{"compound": "monoclinic Ba2Na2Te2Se", "space_group": "C2/m", "method": "HSE06 hybrid DFT", "mean bond length between the Na site and its 4 nearest neighbours [Å]": 3.036}
{"compound": "monoclinic NaAg2VS3Se", "space_group": "Cm", "method": "DFT (PBEsol)", "mean bond length between the Na site and its 4 nearest neighbours [Å]": 2.799}